Computed values

Within rVV10, Pb on the In site (Pb_In) in Ni3Sn-type Ni₃In (site fraction 1/6) is found to have a density of states within about 0.4 eV of the Fermi level of 1.177 states/eV per atom, a spin polarisation near the Fermi level of -11.67 % and a largest spin moment on one atom of 0.125 μB.

orthorhombic MoPt₂Cu [Cmmm] was studied in r2SCAN+SOC, where its density of states within about 0.4 eV of the Fermi level equals 0.549 states/eV per atom.

Within N12, P on the Se site (P_Se) in tetragonal NiCo₂Se₄ [I4₁/amd] (site fraction 1/16) is found to have a density of states within about 0.4 eV of the Fermi level of 0.583 states/eV per atom.

Within HSE06 hybrid DFT, C15 YbFe2 [Fd-3m] is found to have a density of states within about 0.4 eV of the Fermi level of 0.829 states/eV per atom, a spin polarisation near the Fermi level of -77.89 % and a largest spin moment on one atom of 2.793 μB.